Q: What does optB88-vdW//rev-vdW-DF2 give for Mo(cyclo[CCHCHCHCHCH])(CO)3 adsorbed on Mo(110) precovered with 11.4 O per nm² (1.75 nm² cell) (remark: the same calculation in rev-vdW-DF2 missed its lab check on clean surfaces; an adsorbate's ring lies on the surface, and has nearly left its metal; the layer has a lower arrangement that the search missed)?
A: The change in adsorption energy from the clean surface (positive if weaker) is 3.58 eV.

Task: estimate the HSE06 hybrid DFT result for Li on Ga's site next to interstitial Li in β-Ga2O3 (C2/m) (charge 0, spin 1/2, on the Ga site with 4 O at a mean 1.84 Å, about C1 symmetry, nucleus: O with 2 Ga at 1.88 to 2.00 Å and 1 Li at 1.90 Å, with the most spin) (remark: a lower, rearranged state exists).
Answer: principal ¹⁷O hyperfine value (smallest in size) 55.5 MHz, principal ¹⁷O hyperfine value (middle in size) 58.2 MHz, principal ¹⁷O hyperfine value (largest in size) -314 MHz and core-polarization part of the isotropic ¹⁷O hyperfine coupling 105 MHz

Task: estimate the r²SCAN (VASP) result for Sc on Ag's site at the coherent twin boundary on (111) in Ag (Fm-3m) (relative to its site in the bulk) (remark: not checked against measurements).
Answer: site energy (0.0 Å from the fault's middle, in hexagonal stacking) 0.003 eV, site energy (2.4 Å from the fault's middle, in cubic stacking) -0.004 eV and site energy (4.8 Å from the fault's middle, in cubic stacking) 0.000 eV

Q: What does HSE06 hybrid DFT give for Ti on the Si site adjacent to a Si vacancy defect in 4H-silicon carbide (hexagonal and quasi-cubic Si sites, net spin 2 μB at charge 0 and 3 μB at charge -1, metastable configuration at charge 0) (remark: the same atoms are lower as another defect; may be a broken-symmetry spin state; the spin is unsure; the pair isn't bound at some charges)?
A: The transition level above valence band (0/-1) is 1.02 eV and the transition level below conduction band (0/-1) is 2.12 eV.

Q: What does HSE06 on r²SCAN geometries give for a Zn atom (bonded to 4 O; 3.30 Å from the defect) at an O vacancy holding two H (charge 0; as two H on metals; the missing O was bonded to 3 In and 1 Ga; nearest metals Ga at 1.9 Å, In at 2.3 Å, In at 2.4 Å, In at 2.8 Å and Zn at 3.3 Å) in amorphous InGaZnO4 of low density (5.53 g/cm³) (remark: such values missed their lab check; a learned potential made the glass; includes a lasting rearrangement of the glass)?
A: The quadrupole coupling C_Q of ⁶⁷Zn is -21.9 MHz.

Q: What does HISS give for interstitial O in amorphous Ga-Zn-O with an Ga/Zn atomic ratio of 2/1 (average over sites) (remark: a learned potential made the glass; not checked against measurements; it may sooner change its charge at most sites; a lower hop is often missed)?
A: The lowest single-hop barrier (charge 0, the O-O bond passes to another pair of O) is 1.68 eV.

Q: What does HSE06 on r²SCAN geometries give for an O atom (bonded to 1 In and 2 Ga; 2.97 Å from the defect) at an O vacancy (charge 0; the missing O was bonded to 3 Ga; nearest metals Ga at 1.5 Å, Ga at 1.7 Å, Ga at 2.5 Å, Ga at 3.3 Å and Ga at 3.5 Å) in non-crystalline In–Ga–Zn oxide with [In]:[Ga]:[Zn] = 1:4:1 (remark: such values missed their lab check; a learned potential made the glass)?
A: The quadrupole coupling C_Q of ¹⁷O is 5.39 MHz.

Q: What does RPBE on rescaled r²SCAN geometries give for a freestanding 3.89-nm-thick (010)-oriented thin film of hafnium disilicide (Cmcm) (26 atomic layers, Si termination top and bottom, bulk-truncated d_12(Si–Hf) = 2.10 Å) (remark: this method missed its lab check on elements' work functions)?
A: The work function is 5.13 eV.

Q: What does ωB97M(2) with measured sublimation enthalpies give for the reaction Ru(dmbd)(CO)3(g) + 2 CH3CH2OH(g) → Ru(s) + 2 CH3CHO(g) + 2 CH3CCH(g) + 3 HCHO(g) (dmbd: 2,3-dimethylbutadiene) (remark: the same calculation in ωB97M-V missed its lab check)?
A: The reaction enthalpy at 298 K is 7.24 eV.

Q: What does one-shot HSE06 on r²SCAN+rVV10 orbitals and geometries give for a freestanding ZrO2 membrane with (001) faces and 6 cation layers, derived from the monoclinic P21/c polymorph (2×1 cell, bare, 1 Hf_Zr per 54 Å² cell, dopants in the middle layers) (remark: not checked against measurements)?
A: The solution energy (taking up monoclinic HfO2 and giving off monoclinic ZrO2) is 0.020 eV per Hf.

Task: estimate the rev-vdW-DF2 result for O adatom on Rh(211) precovered with 5.6 O atoms per nm² (supercell area of 1.78 nm²) (remark: the layer rearranges into a higher form than its reference, and a lower one may exist).
Answer: net Bader charge on the adsorbate -0.75 e, work function change on adsorption 0.04 eV and highest harmonic wavenumber of the adsorbate 480 cm-1

Q: What does optB88-vdW on rev-vdW-DF2 geometries give for an ordered monolayer of the carboxylic acid C13H23F3O2 (R-COOH → RCOO* + H*, R = 12,12,12-trifluorododecyl, H* on a surface anion) on bare (10-10) surface of GaN (3.04 × 10¹⁴ molecules/cm², 1 per cell) (remark: this kind of calculation missed its lab check; such changes were mostly too negative)?
A: The change in work function on coating (the step in the vacuum level, with no band bending) is -0.79 eV.